When Rb2K2BeAsP (R3m) (-3% uniaxial strain along [11-20]) is calculated with DFT (r2SCAN), the unit-cell edge length c is 26.60 Å, the mass density is 2.473 g/cm3, the average nearest-neighbor distance ⟨d<sub>NN</sub>⟩ is 2.815 Å, the minimum first-shell coordination distance d<sub>min</sub> of P is 1.978 Å, the distance from P to its farthest first-shell neighbor is 1.978 Å and the mean transverse strain ε<sub>trans</sub> is 0.757 %. When ordered Mg<sub>0.25</sub>Cd<sub>0.75</sub>S (R3m, no. 160) ((10-10) plane strained biaxially by -4.5%) is calculated with hybrid DFT (HSE06), the unit-cell edge length c is 38.56 Å, the mass density is 4.293 g/cm3, the average nearest-neighbor distance ⟨d<sub>NN</sub>⟩ is 2.475 Å, the minimum first-shell coordination distance d<sub>min</sub> of Mg is 2.402 Å, the distance from Mg to its farthest first-shell neighbor is 2.487 Å and the strain perpendicular to the (10-10) plane is 4.833 %.